Calculated properties

DFT-r2SCAN predicts that Ta<sub>3</sub>GaC<sub>2</sub> [P6<sub>3</sub>/mmc] has an enthalpy of formation of -0.64 eV per atom.
DFT-r2SCAN predicts that Ag3Al5S9 [P1] has an enthalpy of formation of -0.96 eV per atom.
DFT-r2SCAN predicts that Sc6Hf4C8Bi [P21/m] has an enthalpy of formation of -0.84 eV per atom.
DFT-r2SCAN predicts that Li<sub>47</sub>MoO<sub>23</sub>N [Pm] has an enthalpy of formation of -1.75 eV per atom.
r²SCAN+rVV10 predicts that Pd<sub>8</sub>Au<sub>7</sub>In<sub>3</sub> [Cmmm] has an enthalpy of formation of -0.35 eV per atom.
r²SCAN+D4 gives GaSeBr [P3m1] an enthalpy of formation of -0.82 eV per atom.
r²SCAN+U predicts that Cu2TiO3 [C2/m] has an enthalpy of formation of -1.86 eV per atom.
DFT-r2SCAN gives Sc<sub>2</sub>Ga<sub>4</sub>O<sub>9</sub> [P6<sub>3</sub>cm] an enthalpy of formation of -2.62 eV per atom.
DFT-r2SCAN gives Al4SiC4 [P63mc] an enthalpy of formation of -0.09 eV per atom.
DFT-r2SCAN gives Hf1 Nb1 O4 [P2$_1$/c, monoclinic] an enthalpy of formation of -3.27 eV per atom.
DFT-r2SCAN gives KTlAl2As4S10 [P1] an enthalpy of formation of -0.64 eV per atom.
r²SCAN+rVV10 predicts that Cu<sub>2</sub>GaBTe<sub>4</sub> [I-42m] has an enthalpy of formation of -0.07 eV per atom.